vapor-phase elimination of atomic O from S(O)H to give SH | CCSD(T)//ωB97X-D3(BJ) (remark: not checked against measurements) | ΔE_diss(0 K) 4.10 eV
gas-phase dissociation ZnEt2(SMe2) → ZnEt(SMe2) + C2H5 | PBE0-D3(BJ)//ωB97X-D3(BJ) (remark: not checked against measurements) | ΔE_diss(0 K) 2.73 eV
gas-phase dissociation GeMe3(NSi2H6) → GeMe3 + NSi2H6 | B2GP-PLYP-D3(BJ)//ωB97X-D3(BJ) (remark: not checked against measurements) | ΔE_diss(0 K) 4.30 eV
vapor-phase elimination of atomic F from GaF₂Br to give GaFBr | B2GP-PLYP-D3(BJ)//ωB97X-D3(BJ) (remark: not checked against measurements) | ΔE_diss(0 K) 5.13 eV